{"compound": "[Pb(H2O)6]^2+ + C3H4N2 <=> [Pb(C3H4N2)(H2O)5]^2+ + H2O (aqueous)", "system": "ligand, in any protonation state: pyrazole", "method": "ωB97M-V/SMD//B3LYP-D4 with 12 explicit outer waters", "remark": "this method missed its lab check; the method's mean absolute error on like measurements is 1.8 log units", "base-10 logarithm of the binding constant K at 25 °C": 2.7, "ΔG°_rxn(25 °C) [kJ mol⁻¹]": -15.4}
{"compound": "ScAl7N8", "space_group": "Cm", "system": "Co on Sc's site, an ordered alloy", "method": "r2SCAN with HSE06 band edges", "remark": "a further charge may be stable; this method missed its lab check", "highest stable charge q [e]": 2, "lowest charge state that is stable [e]": -1}
{"compound": "α-cristobalite SiO2(101) with 4.9 Cl per nm²", "system": "reaction HfCl4 → HfCl3* + Cl* (opening one of the surface's Si-O bonds), 1.63 nm² cell", "method": "rev-vdW-DF2//r2SCAN+rVV10", "remark": "not checked against measurements", "reaction energy from the separated reactants to the adsorbed products [eV]": 1.64}
{"compound": "C2H4(ads) → CH2CH(ads) + H(ads) on the Ir(211) surface", "method": "RPBE//rev-vdW-DF2", "remark": "not checked against measurements", "ΔEr (each adsorbed species calculated separately) [eV]": -0.34}
{"compound": "an adatom of Ti on free-standing monolayer 2H-WTe2", "method": "hybrid DFT (HSE06)", "remark": "such values missed their lab check", "(+2/+1) defect level above the top of the valence band [eV]": -0.13, "(+2/+1) defect level below the bottom of the conduction band [eV]": 1.66, "absolute (+2/+1) transition level (vacuum level = 0) [eV]": -5.13}
{"compound": "gas-phase reaction SiMe3(OEt) + HF → SiMe2F(OEt) + CH4", "method": "transition-state theory on PBE0-D3(BJ)", "remark": "not checked against measurements; the barrier from the reactants' complex may be much higher", "log10 of the pseudo-first-order rate constant in s⁻¹ at 100 Pa of co-reactant and 200 °C": -11.3, "log10 of the pseudo-first-order rate constant in s⁻¹ at 100 Pa of co-reactant and 300 °C": -9.0, "log10 of the pseudo-first-order rate constant in s⁻¹ at 100 Pa of co-reactant and 400 °C": -7.3}
{"compound": "an isolated pair of neutral Co and Cu atoms", "system": "lowest electronic state found, head-on collision, by centre-of-mass energy", "method": "scalar-relativistic ωB97M-V", "remark": "not checked against measurements", "distance of closest approach at 1 eV [angstrom]": 1.746, "distance of closest approach at 3 eV [angstrom]": 1.631, "distance of closest approach at 10 eV [angstrom]": 1.431, "distance of closest approach at 30 eV [angstrom]": 1.202, "distance of closest approach at 100 eV [angstrom]": 0.956, "distance of closest approach at 300 eV [angstrom]": 0.736}
{"compound": "cyclo[CH2CH2CH2CH2CH] adsorbate on the Si-terminated (111) surface of NiSi2", "method": "rev-vdW-DF2", "net Bader charge of the adsorbate [e]": -0.60, "ΔΦ_ads at an area of 1.15 nm² per adsorbate [eV]": -0.34, "wavenumber of the stiffest harmonic adsorbate mode [cm-1]": 2996}
{"compound": "Al(CH3)F2* → Al(CH3)F* + F* on Al/Ni-terminated NiAl(110)", "method": "RPBE//rev-vdW-DF2", "remark": "this method puts whole depositions too far uphill", "ΔEr (each adsorbed species calculated separately) [eV]": 0.63}
{"compound": "gas-phase dissociation SiH2Me → SiHMe + H", "method": "ωB97M-V//ωB97X-D3(BJ)", "remark": "not checked against measurements", "bond dissociation energy (BDE) at 0 K [eV]": 2.75}
{"compound": "an isolated pair of neutral Ne and Te atoms", "system": "lowest electronic state found, head-on collision, by centre-of-mass energy", "method": "scalar-relativistic Hartree-Fock", "remark": "not checked against measurements", "distance of closest approach at 1 eV [angstrom]": 2.350, "distance of closest approach at 3 eV [angstrom]": 1.970, "distance of closest approach at 10 eV [angstrom]": 1.520, "distance of closest approach at 30 eV [angstrom]": 1.242, "distance of closest approach at 100 eV [angstrom]": 0.980, "distance of closest approach at 300 eV [angstrom]": 0.742}
{"compound": "gaseous GaMe3(CO)⁻", "system": "doublet, anion of: carbonyltrimethylgallium", "method": "ωB97X-D3(BJ)", "shortest Ga–C bond length (central atom to ligand) [angstrom]": 2.025, "longest center-to-ligand Ga–C distance [angstrom]": 2.125, "smallest C–Ga–C bond angle [degrees]": 105, "largest ∠C–Ga–C [degrees]": 113}
{"compound": "(2×2) oxygen-covered Ru(0001) surface (¼ ML in threefold hcp sites)", "system": "reaction MoF6 → MoF5* + F*, 1.01 nm² cell", "method": "RPBE//r2SCAN+rVV10", "remark": "not checked against measurements; a structure isn't fully relaxed", "reaction energy from the separated reactants to the adsorbed products, with the surface annealed [eV]": -0.35}
{"compound": "amorphous InGaZnO4 quenched at 270 K/ps", "system": "O atom (bonded to 3 In and 1 Zn; 3.86 Å from the defect) at interstitial H (charge +1; as a hydroxyl; nearest metals Zn at 2.4 Å, Zn at 2.5 Å, Ga at 2.6 Å, In at 2.8 Å and Zn at 2.8 Å)", "method": "DFT (r2SCAN)", "remark": "not checked against measurements; a learned potential made the glass; includes a lasting rearrangement of the glass; without the cell's charged background, about 0.2 eV higher per unit of positive charge; with the core hole its sign may differ", "initial-state O 1s binding energy relative to the average for oxygen in the defect-free film [eV]": -0.17, "initial-state O 1s core-level binding energy shift relative to the same atom in the defect-free structure [eV]": -0.11}
{"compound": "amorphous Al2O3 with 7.2 OH per nm²", "system": "tetrakis(dimethylamido)molybdenum adsorbed on a full inhibitor layer of aniline (bound by aniline + OH* → C6H6N* + H2O; 4.5 per nm²), less one molecule per cell,, 1.11 nm² cell", "method": "transition-state theory on rev-vdW-DF2//r2SCAN+rVV10", "remark": "not checked against measurements; one patch of a glass that a learned potential made; the slab has a lower form; with estimated vibrations", "log10 of the rate coefficient for molecular desorption in s⁻¹ at 150 °C": 12.7}
{"compound": "[Pd(OH)2(H2O)4]2+ cation in aqueous media", "system": "octahedral, singlet", "method": "B3LYP-D4/C-PCM with no outer waters", "largest harmonic vibrational wave number ν̃ [cm-1]": 3760}
{"compound": "glassy Ga2O3", "system": "O atom (bonded to 3 Ga; 3.15 Å from the defect) at an O vacancy (charge +2; the missing O was bonded to 3 Ga; nearest metals Ga at 2.1 Å, Ga at 2.4 Å, Ga at 3.0 Å, Ga at 3.2 Å and Ga at 3.5 Å)", "method": "HSE06 on r2SCAN geometries", "remark": "such values missed their lab check; a learned potential made the glass; the structure isn't a minimum in HSE06; includes a lasting rearrangement of the glass", "¹⁷O C_Q [MHz]": 5.71}
{"compound": "unimolecular decomposition of MoF2Cl2(g) to MoF2Cl(g) and Cl(g)", "method": "r2SCAN-D4//ωB97X-D3(BJ)", "remark": "not checked against measurements", "bond dissociation energy (BDE) at 0 K [eV]": 3.58}
{"compound": "H-covered 4H-SiC(0001) surface with steps one bilayer high", "system": "reaction SiH2Cl2(g) + H* → SiH2Cl* + HCl(g) (exchange with a surface group; the two bonds swap partners) at a surface C atom at a step's edge, 2.62 nm² cell", "method": "rev-vdW-DF2//r2SCAN+rVV10", "remark": "not checked against measurements", "energy of adsorption before reaction, with negative values for bound states [eV]": -0.31, "ΔE_rxn from the separated reactants to the separated products [eV]": 1.13, "energy of reaction from isolated reactants to adsorbed products, before any product desorbs [eV]": 0.96, "desorption energy of the volatile product [eV]": 0.18}
{"compound": "the aqueous cleavage of the Si-O bond of Si(OH)2F-OSi(OH)3 (a cluster model of SiO2) by OH⁻", "system": "1 further explicit water, etchant at 1 mol/L, associative path", "method": "ωB97M-V/SMD//B3LYP-D4", "remark": "this method missed its lab check; with so few waters the separated reactants lie too high, so the etchant seems too reactive", "free energy of activation ΔG_act (25 °C, max. rise from reactants or any prior minimum) [kJ mol⁻¹]": 39.4, "lg(k/s⁻¹) per bond from Eyring theory at 25 °C and c(etchant) = 1 mol/L": 5.9}
{"compound": "BN", "space_group": "F-43m", "system": "interstitial As, charge +3, no free-carrier scattering, 1e20 defects/cm³", "method": "r2SCAN + T-matrix and Boltzmann transport", "remark": "this method missed its lab check on dopants that give free carriers; the defect's scattering is probably a little low", "reduction in lattice thermal conductivity at 300 K [%]": 73, "300 K thermal resistivity rise due to defects [m K/kW]": 3.3}
{"compound": "Al(CH3CH(CH2)CH3)(acac) adsorbed on Al/Sc-terminated Al3Sc(111)", "system": "acac: acetylacetonate", "method": "optB88-vdW//rev-vdW-DF2", "remark": "the same calculation in rev-vdW-DF2 missed its lab check", "formation energy (reference phases: Al(s), CH4(g), H2O(g), H2(g)) [eV]": 4.13}
{"compound": "added Mo atom in a-SiOCN (11% H)", "system": "charge +1, Fermi level at mid-gap, mean over cells' lowest sites", "method": "HSE06 on r2SCAN geometries", "remark": "not checked against measurements; the glass is a bond-switching model", "dissolution energy with respect to a free Mo atom [eV]": -1.65}
{"compound": "a-Si3N4 with 4.3 NH2/nm² and 4.3 NH/nm²", "system": "MoO2Cl2 adsorbed on a full inhibitor layer of butyltrihydroxysilane (bound by Si(nBu)(OH)3 + NH2* → SiC4H11O3* + NH3; 3.4 per nm²), 1.16 nm² cell", "method": "r2SCAN+rVV10", "remark": "not checked against measurements; one patch of a glass that a learned potential made; the slab has a lower form", "adsorption energy for molecular (undissociated) adsorption, negative if favourable [eV]": -0.59}